At the DFT-r2SCAN level, the (101) surface of W2B (space group I4/mcm) (3.6 Å film) shows a density of states within about 0.2 eV of the Fermi level of 0.629 states/eV per atom. At the DFT (LDA) level, the Ru3Rh(001) surface (space group No. 63) (8.6 Å thick layer) shows a density of states within about 0.2 eV of the Fermi level of 1.206 states/eV per atom. According to DFT-PBE, a (001) film of Ag (about 12 Å thick, with Pt for the outermost Ag) has a density of states within about 0.2 eV of the Fermi level of 0.616 states/eV per atom. At the DFT-PBE level, a (111) film of LaIn3 (film thickness ~8 Å) shows a density of states within about 0.2 eV of the Fermi level of 0.889 states/eV per atom. At the PBE+D3 level, a sheet of SnCuO2 (space group No. 99) (3 layers thick) (remark: doubtful) shows a density of states within about 0.2 eV of the Fermi level of 0.339 states/eV per atom. According to rev-vdW-DF2, a (10-10) film of Ta2C (~11 Å thick, outermost Ta replaced by Nb) has a density of states within about 0.2 eV of the Fermi level of 0.571 states/eV per atom. At the r2SCAN+SOC level, the WSiC2(11-20) surface (space group No. 186) (4.6 Å thick layer) shows a density of states within about 0.2 eV of the Fermi level of 0.229 states/eV per atom. At the vdW-DF2 level, HfTaN2 (space group No. 187) shows a density of states within about 0.2 eV of the Fermi level of 0.336 states/eV per atom and a mean Fermi velocity of 4.687 10⁵ m/s.